| Formula | Symmetry | System | Functional | Remark | Result |
|---|---|---|---|---|---|
| acidic Si–O hydrolysis (cluster: SiF3-OSi(OH)3, model for: SiO2, etchant: aq. H3O⁺) | - | no added explicit waters, c(etchant) = 1 mol dm⁻³, via an associative pathway | r²SCAN-D4/SMD//B3LYP-D4 | this method missed its lab check; with so few waters the separated reactants lie too high, so the etchant seems too reactive | Gibbs energy of the reactant complex relative to the separated reactants (25 °C) 2.0 kJ/mol; Gibbs energy of the first transition state relative to the separated reactants (Si-O forms and H transfer, 25 °C) 108.7 kJ/mol; Gibbs energy of the intermediate relative to the separated reactants (adduct, 25 °C) 68.0 kJ/mol; Gibbs energy of the second transition state relative to the separated reactants (Si-O breaks and H transfer, 25 °C) 69.6 kJ/mol; Gibbs energy of the product complex relative to the separated reactants (25 °C) 49.4 kJ/mol |
| gaseous AsO2I | - | name: iododioxoarsenic | G0W0@ωB97X-D3(BJ)//ωB97X-D3(BJ) | - | binding energy of occupied level 7 (counted from the highest, with levels of like energy grouped) 14.4 eV; binding energy of occupied level 8 (counted from the highest, with levels of like energy grouped) 14.8 eV; binding energy of occupied level 9 (counted from the highest, with levels of like energy grouped) 18.5 eV |
| reaction Ni(CH3N(CH3)CH2CHN(CH3)CH3)Cl2* → NiCl2* + CH3N(CH3)CH2CHN(CH3)CH3* on Ni-terminated δ-Ni2Si(100) (axes b < a < c) | - | - | harmonic transition-state theory on RPBE//rev-vdW-DF2 | - | log10 of the forward rate constant in s⁻¹ (200 °C) 13.0; log10 of the forward rate constant in s⁻¹ (300 °C) 13.1; log10 of the forward rate constant in s⁻¹ (400 °C) 13.1; log10 of the backward rate constant in s⁻¹ (300 °C, per site at unit coverages) 7.3 |
| pristine W(110) | - | C atom (bonded to 2 C and F, and to W of the surface; one of 2 alike) of intact adsorbed hexafluorobutadiene, adsorption density 0.88 nm⁻² | r²SCAN ΔSCF on r²SCAN+rVV10 geometries | not checked against measurements; at best metastable, as a reacted form is lower | core-level C 1s binding-energy shift (relative to C bonded to 2 C and F in gaseous C4F6, after adding the adsorbate-free surface's work function) -3.36 eV; initial-state part of the C 1s shift (relative to C bonded to 2 C and F in gaseous C4F6, after adding the adsorbate-free surface's work function) 0.11 eV; final-state (screening) part of the C 1s shift (relative to C bonded to 2 C and F in gaseous C4F6, after adding the adsorbate-free surface's work function) -3.47 eV |
| alpha-Al2O3 | R-3c, #167 | point defect Rh(Al), charge -3, spin 1/2, about C1 symmetry, nucleus: O with 3 Al at 1.78 to 1.88 Å, 2.56 Å from the atom with the most spin | r²SCAN on HSE06 geometries | this charge is never the stable one; in a test radical the isotropic part was over 25% off the all-electron value | isotropic ¹⁷O hyperfine coupling a -19.0 MHz; axial ¹⁷O hyperfine coupling b (A∥ = a + 2b) -3.63 MHz |
| polar orthorhombic (Pca21) ZrO2 with Sc on 12.5% of the cation sites and compensating vacancies on 3.12% of the O sites | - | (001) film at 0% biaxial strain, one quasi-random Zr28Sc4O62 cell, uniform polarization reversal with oxygen crossing the cation planes, through Pbcm | DFT-PBEsol | not checked against measurements | switching barrier 167.0 meV per formula unit; energy of the reversed state relative to the start, with the dopants left in place 12.6 meV per formula unit; spontaneous polarization (half the charge switched along c) 73.8 μC/cm² |
| hydroxylated α-cristobalite SiO2(101) (single silanols, 4.9 OH/nm²) | - | band of the bend of OH bonded to Si (mixed with the motion of the slab's own bonds; Si-O stretch of OH bonded to Si; the lower in wavenumber of 2 such; 2 modes per cell) at the reacting site before the step O-HfCl3* + HCOOH → O-HfCl2(O2CH)* + HCl (earlier: HfCl4 binds at O-H and loses Cl as HCl), 1.6 nm² surface cell | r²SCAN+rVV10 | less sure, as it couples to atoms that were held | share of the named motion in the band 65 % |
| amorphous Si3N4 slab bearing 4.3 NH2 and 4.3 NH per square nanometer of surface | - | etch step (*N)2SiF2 + HF(g) → (*N)SiF3 + *NH (HF breaking the Si-N back bond; once the site has reacted with 1 HF), 1.16 nm² slab cell, reaction at the Si with starting bonds of 1.59 and 1.60 Å to F and 1.72 and 1.73 Å to N, of which the 1.72 Å one is cleaved | HSE06-D3(BJ)//r²SCAN+rVV10 | not checked against measurements; one patch of a glass that a learned potential made; one site of one small amorphous model; the surface is metastable, as it has a lower form | adsorption energy before reaction (negative if bound) -0.76 eV; reaction energy (from the separated reactants to the product, at the best site found) -1.39 eV |